Computed values

* cubic ordered Mg0.125Zn0.875Se (F-43m), substitutional Ba on the Zn site, atomically ordered alloy, substitution at the 4b Wyckoff site, 4 neighbouring Se atoms, average site–Se distance 2.47 Å: DFT-r2SCAN N_unpaired (q = +1) 1, N_unpaired (q = 0) 0.0